When the (0001) surface of BaPbSi3O9 in P-6c2 is calculated with r2SCAN, the ionization potential is 5.54 eV.
When interstitial copper (Cu_i) in In2WN4 in R-3 is calculated with r2SCAN, the volume that one added Cu atom takes up is 14.2 Å³ and the change of the cell's net moment with one Cu atom added is 0.00 μB.
When Ag2Ge13O24 in P2_1/c is calculated with r2SCAN, the formation energy is -1.64 eV/atom.
We ran r2SCAN on BaTaO3 in P6_3/mmc and found that its surface energy of the lowest termination of the easiest face is 0.51 J/m² and its work function of the lowest termination of the easiest face is 1.63 eV.
When LiAgO in I4/mmm is calculated with r2SCAN, the shear modulus is 25 GPa and the Young's modulus is 69 GPa.
When the (01-18) surface of Ca2SeS in R3m is calculated with r²SCAN+rVV10, the surface energy is 0.69 J/m2.
We ran r2SCAN on Mn3SnBi in R-3m and found that its volume is 20.5 Å³/atom.
When ScRu8Si7 in Pm-3m is calculated with revTPSS, the theoretical band gap is 0.00 eV.